DFT results

r2SCAN-L gives a Ti$_{i}^{×}$ center in Ti$_2$N (P$\bar{3}$m1, No. 164) (27-atom supercell) a density of states within about 0.4 eV of the Fermi level of 0.752 states/eV per atom.
DFT-LDA predicts that a V$_{Fe}^{×}$ center (next to 4 Co and 4 Fe) in MnFe$_3$Co (I4mm, No. 107) (25-atom supercell) has a density of states within about 0.4 eV of the Fermi level of 1.266 states/eV per atom, a spin polarisation near the Fermi level of 8.84 %, a net spin moment of the cell of 42.5 μB and a largest spin moment on one atom of 2.392 μB.
OFR2 predicts that Hf2ZrNbS8 (P3m1) has a density of states within about 0.4 eV of the Fermi level of 0.233 states/eV per atom.
mBEEF predicts that K3Ta2PbO9 (P-3m1) has a density of states within about 0.4 eV of the Fermi level of 0.477 states/eV per atom.
DFT (PBEsol) predicts that a Si$_{Al}$ center (next to 12 Al) in CuAl$_4$ (I4/mmm, No. 139) (1 in every 20 substituted) has a density of states within about 0.4 eV of the Fermi level of 0.331 states/eV per atom.
HSEsol gives MgTa$_3$B$_8$ (P6/mmm, No. 191) a density of states within about 0.4 eV of the Fermi level of 0.193 states/eV per atom.
HSE06 hybrid DFT predicts that In$_5$AlN$_3$As$_3$ (Cm, No. 8) has a density of states within about 0.4 eV of the Fermi level of 0.036 states/eV per atom.
r2SCAN+SOC gives a Sc$_{Y}$ center (14-fold site) in MgY$_4$Zn$_2$Al (R$\bar{3}$m, No. 166) (1 in every 16 substituted) a density of states within about 0.4 eV of the Fermi level of 0.760 states/eV per atom.
WC gives an In$_{Zn}$ center in SrZn$_2$ (P6/mmm, No. 191) (1 in every 24 substituted) a density of states within about 0.4 eV of the Fermi level of 0.674 states/eV per atom.
DFT (PBEsol) predicts that Li substituting for Ag in AgIn (P6/mmm) (1 in 18) has a density of states within about 0.4 eV of the Fermi level of 0.357 states/eV per atom.
vdW-DF3-opt1 gives a neutral Hf-on-Al antisite (site 1 of 2) in Hf2Zr2Al3 (Cmmm) (28-atom cell) a density of states within about 0.4 eV of the Fermi level of 0.750 states/eV per atom.
DFT (PBEsol) gives Ta substituting for Sc in ScPdIn5 (P4/mmm) (1 in 4) a density of states within about 0.4 eV of the Fermi level of 0.455 states/eV per atom.
HSE12s predicts that a V$_{Ti}^{×}$ center (site 3 of 4) in Ti$_8$ZnSb$_2$ (P$\bar{1}$, No. 2) (33-atom supercell) (remark: doubtful: the average over energy may be far from the value at the Fermi level itself, and can even change the other way) has a density of states within about 0.4 eV of the Fermi level of 0.780 states/eV per atom.
rev-vdW-DF2 predicts that Hf substituting for Ta (site 2 of 2) in Ta3Mo8 (C2/m) (1 in 9) has a density of states within about 0.4 eV of the Fermi level of 0.508 states/eV per atom.
r2SCAN meta-GGA predicts that a Zn$_{Pt}^{×}$ center (site 1 of 3) in Pt$_5$Zn$_3$ (Cmmm, No. 65) (32-atom supercell) has a density of states within about 0.4 eV of the Fermi level of 0.412 states/eV per atom.
BEEF-vdW predicts that Cr$_3$WB$_4$ (Pc, No. 7) has a density of states within about 0.4 eV of the Fermi level of 0.610 states/eV per atom and an energy of mixing from CrB and WB in the I41/amd structure of 14.73 meV/atom.
r2SCAN meta-GGA predicts that an In$_{Sn}$ center (site 1 of 4) in ordered Sn$_{0.4}$Si$_{0.6}$ (Cm, No. 8) (1 in every 12 substituted) has a density of states within about 0.4 eV of the Fermi level of 0.086 states/eV per atom.
r2SCAN+D3(BJ) predicts that MoReS$_3$Se (P2/m, No. 10) has a density of states within about 0.4 eV of the Fermi level of 0.413 states/eV per atom.
r2SCAN meta-GGA gives a Fe$_{Al}$ center (3-fold site) in NiAl$_3$ (Pnma, No. 62) (with 8.33% iron) a density of states within about 0.4 eV of the Fermi level of 0.243 states/eV per atom.
DFT (PBEsol) predicts that TiMn$_4$Te$_4$ (I4/m, No. 87) (remark: doubtful) has a density of states within about 0.4 eV of the Fermi level of 0.818 states/eV per atom, a spin polarisation near the Fermi level of -8.01 %, a largest spin moment on one atom of 2.608 μB and an energy of mixing from Ti5Te4 and Mn5Te4 in the I4/m structure of 3.837 meV/atom.
AM05 gives Ta2Co (I4/mcm) (remark: doubtful: the average over energy may be far from the value at the Fermi level itself, and can even change the other way) a density of states within about 0.4 eV of the Fermi level of 0.927 states/eV per atom.
vdW-DF predicts that a Cu$_{Ir}$ center in IrRh (R$\bar{3}$m, No. 166) (1 in every 16 substituted) has a density of states within about 0.4 eV of the Fermi level of 1.158 states/eV per atom.
HISS predicts that Pd substituting for Co (site 4 of 7) in Co7NiCu4 (P3m1) (4.76% Pd) (remark: doubtful: the cell isn't fully relaxed) has a density of states within about 0.4 eV of the Fermi level of 0.251 states/eV per atom, a spin polarisation near the Fermi level of -12.89 %, a net spin moment of the cell of 43.01 μB and a largest spin moment on one atom of 2.318 μB.
OFR2 gives Hf substituting for V in V4Cr3Ir (P4/mmm) (1 in 16) a density of states within about 0.4 eV of the Fermi level of 0.633 states/eV per atom.